Within PET-OMAD-S (machine-learned potential), TiPtSiGe (No. 26) (remark: doubtful: it relaxed to a cell whose proportions differ from the given one's by over 8%) is found to have a volume of 15 Å³ per atom. Ti2AuCu (No. 99) was studied in WC (remark: doubtful: it includes the strain energy of another functional's geometry), where its formation energy equals -0.3 eV per atom. A (11-20)-oriented surface of Pb2SeTe (No. 166) (8.9 Å thick) was studied in GGA-PBE, where its ionization potential equals 4.7 eV. A neutral missing H atom in H2CdO2 (No. 164) (30-atom supercell) was studied in r²SCAN+D3(BJ), where its mean outward shift of the defect site's first shell of neighbours equals -0.022 Å and its largest shift of a host atom equals 0.200 Å.